{"formula": "Ru2FeSn", "sg": "Fm-3m", "case": "(311) surface", "xc": "r²SCAN", "workfunction [eV]": 4.30}
{"formula": "(100)-oriented orthorhombic CeV2O5 surface", "sg": "Pbam", "xc": "r²SCAN", "workfunction [eV]": 3.51}
{"formula": "SrPtGe", "sg": "P213", "case": "(201) surface", "xc": "r2SCAN+rVV10", "workfunction [eV]": 3.57}
{"formula": "Sc3GaS", "sg": "Pnma", "case": "(101) surface", "xc": "r²SCAN", "workfunction [eV]": 3.21}
{"formula": "(101)-oriented orthorhombic YPt2Si surface", "sg": "Pnma", "xc": "r²SCAN", "workfunction [eV]": 3.05}
{"formula": "Nb3Al2C", "sg": "P4132", "case": "(110) surface", "xc": "r²SCAN", "workfunction [eV]": 4.06}
{"formula": "(20-1)-oriented monoclinic SrCu3As2 surface", "sg": "C2/m", "xc": "r²SCAN", "workfunction [eV]": 4.22}
{"formula": "ScRhSi2", "sg": "Pnma", "case": "(112) surface", "xc": "r²SCAN", "workfunction [eV]": 4.35}
{"formula": "PtBiSb", "sg": "P213", "case": "(201) surface", "xc": "r²SCAN", "workfunction [eV]": 4.54}
{"formula": "(10-14)-oriented rhombohedral SrHfP2 surface", "sg": "R-3m", "xc": "r²SCAN", "workfunction [eV]": 3.74}
{"formula": "(100)-oriented monoclinic Na2Pd2Sb surface", "sg": "C2/c", "xc": "r²SCAN", "workfunction [eV]": 3.34}
{"formula": "Ti4V3", "sg": "R-3m", "case": "(10-17) surface", "xc": "GGA-PBEsol", "workfunction [eV]": 4.36}
{"formula": "(310)-oriented tetragonal Ta5Ge3 surface", "sg": "I4/mcm", "xc": "r²SCAN", "workfunction [eV]": 4.45}
{"formula": "(011)-oriented monoclinic ordered TiGe0.5Si0.5 surface", "sg": "P21/m", "xc": "r²SCAN", "workfunction [eV]": 4.07}
{"formula": "Li2IrGa", "sg": "F-43m", "case": "(110) surface", "xc": "r²SCAN", "workfunction [eV]": 3.69}
{"formula": "MgB9N", "sg": "R-3m", "case": "(10-11) surface", "xc": "r²SCAN", "workfunction [eV]": 4.85}